Computed values

crystal & case & theory & remark & result & expt. \\
\hline
HfC on top of AlN(10$\bar{1}$0) & - & r2SCAN meta-GGA & - & γ$_{int}$ 2.77 J/m^2 & - \\
H as an interstitial at the interface of Ge on Si(001) & 1.69×10¹⁴ per cm² & r2SCAN meta-GGA & - & ΔE (main interface site → interstitial site in Si interior) 0.02 eV; ΔE (main interface site → interfacial interstitial site) 0.00 eV; ΔE (main interface site → interstitial site in Ge interior) 0.25 eV & - \\
Te in place of As at the interface of TiN(001) on In0.5Ga0.5As(001) & 1.44×10¹⁴ per cm² & HSE06 hybrid DFT & the reference site may not be converged; an idealized interface; the same calculation in r2SCAN failed its lab check on Si and Ge & energy to transfer the dopant from the In$_{0.5}$Ga$_{0.5}$As interior to the interface -1.18 eV & - \\
P6422 TaSi2(10-10) on P-4m2 InGaP2(100) [zincblende (110)] & - & r2SCAN+rVV10 & this method failed a lab check: work of separation & ideal work of separation 1.88 J/m^2 & - \\
cubic SrPd$_{2}$(100) on top of orthorhombic AgCuS(010) & - & r2SCAN+rVV10 with HSE06 band edges & this method failed a lab check: a barrier's change between two metals on one substrate & Schottky barrier to the conduction band 0.42 eV; Schottky barrier to the valence band 0.71 eV & - \\
Ga(010) on ZnF2(100) (rutile structure) & - & r2SCAN+rVV10 with HSE06 band edges & - & Schottky barrier to the conduction band 0.83 eV & - \\
rhombohedral ZnPdF$_{6}$(11$\bar{2}$0) on a monoclinic Y$_{2}$GeO$_{5}$(110) substrate & - & r2SCAN+rVV10 & - & ideal work of separation 1.40 J/m^2; d$_{min}$ (film–substrate) 1.90 Å; interface dipole Δ 1.41 eV & - \\
boron replacing germanium or silicon at the interface between the Ge layer and the Si$_{0.25}$Ge$_{0.75}$(001) substrate & 1.59×10¹⁴ per cm² & r2SCAN meta-GGA & the alloy is an ordered stand-in & energy at the substitutional site in the second Ge atomic layer relative to the main interface site 0.00 eV; energy on the substitutional site in the interior of Ge relative to the main interface site -0.02 eV & - \\
cubic VH$_{2}$(111) on a cubic BaF$_{2}$(111) substrate & - & r2SCAN+rVV10 & - & d$_{min}$ (film–substrate) 2.19 Å; interface dipole Δ 1.52 eV & - \\
rhombohedral SrCN$_{2}$(01$\bar{1}$2) grown on tetragonal BaO$_{2}$(001) & - & r2SCAN+rVV10 with HSE06 band edges & - & VBO (SrCN$_{2}$ relative to BaO$_{2}$) 0.35 eV; CBO (SrCN$_{2}$ relative to BaO$_{2}$) 0.91 eV & - \\
MAX-phase Ti$_{2}$GaN(0001) on a post-perovskite CaPtO$_{3}$(110) substrate & - & r2SCAN+rVV10 & - & d$_{min}$ (film–substrate) 1.93 Å; interface dipole Δ -0.45 eV & - \\
cubic AlAs(110) grown on tetragonal InGaP$_{2}$(100) [zincblende (110)], lattice match 2 & - & r2SCAN+rVV10 & not checked against measurements & VBO (AlAs relative to InGaP$_{2}$) -0.21 eV; CBO (AlAs relative to InGaP$_{2}$) 0.08 eV & - \\
R-3c AlF3(01-12) on I-42d CuBS2(101) & - & r2SCAN+rVV10 with HSE06 band edges & - & VBO (AlF$_{3}$ relative to CuBS$_{2}$) -6.98 eV; CBO (AlF$_{3}$ relative to CuBS$_{2}$) 1.03 eV & - \\
Cl as an interstitial at the interface of TiSi(111) on Si(001) & 1.12×10¹⁴ per cm² & r2SCAN meta-GGA & another sort of site lies lower; a lone dopant may differ; an idealized interface; this method failed its lab check & E(impurity in TiSi) − E(impurity in Si) 1.72 eV; Schottky barrier height change for electrons relative to the clean interface -0.01 eV & - \\
In$_{x}$Al$_{1-x}$As (x = 0.625)–AlAs$_{1-x}$Sb$_{x}$ (x = 0.5) heterointerface (substrate: InP(001)) & - & HSE06 + spin-orbit coupling & - & CBO (AlAs$_{0.5}$Sb$_{0.5}$ relative to In$_{0.625}$Al$_{0.375}$As) 0.573 eV; VBO (In$_{0.625}$Al$_{0.375}$As relative to AlAs$_{0.5}$Sb$_{0.5}$) -0.156 eV; theoretical energy gap of In$_{0.625}$Al$_{0.375}$As 1.149 eV; theoretical energy gap of AlAs$_{0.5}$Sb$_{0.5}$ 1.566 eV & - \\
Au(001) coating on antifluorite-structured Li$_{2}$O(111) & - & r2SCAN+rVV10 & - & interfacial separation 2.32 Å & - \\
3C-SiC(100) channel with a SiO$_{2}$ dielectric & - & r2SCAN with dielectric-dependent hybrid r2SCAN band edges & a learned potential made the glass; this method missed its lab check & VBO (3C-SiC relative to SiO$_{2}$) 3.66 eV; internal photoemission threshold 6.01 eV & the interface of SiO2 with SiC (3C): valence band offset = 2.9 eV (SiC's edge is the higher) \\
cubic BP(110) on an orthorhombic BaTiO$_{3}$(010) substrate & - & r2SCAN+rVV10 & - & ideal work of separation 1.53 J/m^2; d$_{min}$ (film–substrate) 1.44 Å; interface dipole Δ 1.98 eV & - \\
tetragonal Ti$_{5}$Si$_{4}$(001) on a tetragonal ThOTe(001) substrate & - & r2SCAN+rVV10 & this method failed a lab check: work of separation & ideal work of separation 0.89 J/m^2 & - \\
InP channel with a Sc$_{0.9}$Mg$_{0.1}$O$_{1.45}$ dielectric & - & r2SCAN with hybrid band edges & a learned potential made the glass; this method failed its lab check & CBO (Sc$_{0.9}$Mg$_{0.1}$O$_{1.45}$ relative to InP) 2.649 eV; VBO (InP relative to Sc$_{0.9}$Mg$_{0.1}$O$_{1.45}$) 1.986 eV & - \\
Ti(0001) on HfSi2(101) (C49 structure) & - & r2SCAN+rVV10 & - & interfacial separation 1.61 Å & - \\
Ni$_{2}$In$_{3}$ on top of Ge(111) & - & r2SCAN with HSE06 band edges & this method failed its lab check & Schottky barrier to the conduction band 0.71 eV; Schottky barrier to the valence band -0.05 eV & - \\
tetragonal Cu$_{2}$HgSiTe$_{4}$(001) on a cubic AlAs(100) substrate & - & r2SCAN+rVV10 & - & ideal work of separation 0.48 J/m^2; d$_{min}$ (film–substrate) 2.38 Å; interface dipole Δ -0.51 eV & - \\
NiSi2 on Si(110), with segregated Ba & - & r2SCAN with HSE06 band edges & this method failed its lab check & Schottky barrier to the conduction band 0.47 eV; Schottky barrier to the valence band 0.65 eV & - \\